{"compound": "tetragonal HfTa2W3C6", "space_group": "P4mm, tetragonal", "method": "GGA-PBEsol", "remark": "without LO-TO splitting", "top zone-centre optical mode [cm-1]": 686}
{"compound": "tetragonal Si2CGe", "space_group": "P-4m2, tetragonal", "system": "[100] axis strained uniaxially by -1%", "method": "GGA-PBEsol", "remark": "without LO-TO splitting", "top zone-centre optical mode [cm-1]": 638}
{"compound": "trigonal Al3As2Sb", "space_group": "P3m1, trigonal", "method": "GGA-PBEsol", "remark": "without LO-TO splitting", "top zone-centre optical mode [cm-1]": 368}
{"compound": "chalcopyrite MgGeAs2", "system": "at 1.5 gigapascals", "method": "MACE-MPA-0 (machine-learned potential)", "remark": "without LO-TO splitting", "top zone-centre optical mode [cm-1]": 296}
{"compound": "orthorhombic Sc4AsSe3", "space_group": "Cmmm, orthorhombic", "method": "vdW-DF2", "remark": "without LO-TO splitting", "top zone-centre optical mode [cm-1]": 230}
{"compound": "Sc3In2Al2N7", "space_group": "R-3m", "method": "PBE0", "remark": "without LO-TO splitting", "top zone-centre optical mode [cm-1]": 738}
{"compound": "hexagonal Sc2SeS", "space_group": "P63/mmc, hexagonal", "method": "MACE-MPA-0 (machine-learned potential)", "remark": "without LO-TO splitting", "top zone-centre optical mode [cm-1]": 304}
{"compound": "fct FePt", "system": "fixed RuPt cell", "method": "GGA-PBEsol", "remark": "without LO-TO splitting", "top zone-centre optical mode [cm-1]": 202}
{"compound": "Mg2LaZn2", "space_group": "I4/mmm", "system": "-3% biaxial strain in the (110) plane", "method": "r²SCAN", "remark": "without LO-TO splitting", "top zone-centre optical mode [cm-1]": 299}
{"compound": "hexagonal BaCuGa", "space_group": "P-6m2, hexagonal", "system": "fixed BaPdGa cell", "method": "r²SCAN", "remark": "without LO-TO splitting", "top zone-centre optical mode [cm-1]": 153}
{"compound": "YZn3Al2", "space_group": "P6/mmm", "method": "BEEF-vdW", "remark": "without LO-TO splitting", "top zone-centre optical mode [cm-1]": 326}
{"compound": "rhombohedral Ba2TlIO6", "space_group": "R3, rhombohedral", "system": "fixed Sr2TlIO6 cell", "method": "GGA-PBEsol", "remark": "without LO-TO splitting", "top zone-centre optical mode [cm-1]": 591}
{"compound": "tetragonal HfV3P2", "space_group": "I4mm, tetragonal", "system": "(110) biaxial strain, ε = +1.5%", "method": "r²SCAN", "remark": "without LO-TO splitting", "top zone-centre optical mode [cm-1]": 405}
{"compound": "CuAu-I ordered InGaAs2", "space_group": "P-4m2", "system": "+2% uniaxial strain along [001]", "method": "r²SCAN", "remark": "doubtful: the differences between the cells may be largely numerical noise or rounding; without LO-TO splitting", "top zone-centre optical mode [cm-1]": 242}
{"compound": "orthorhombic GaInNAs", "space_group": "Pmn21, orthorhombic", "system": "(001) biaxial strain, ε = -3%", "method": "PET-OMat-S (machine-learned potential)", "remark": "without LO-TO splitting", "top zone-centre optical mode [cm-1]": 546}
{"compound": "Rb4SSe", "space_group": "P4/mmm", "method": "GGA-PBEsol", "remark": "without LO-TO splitting", "top zone-centre optical mode [cm-1]": 157}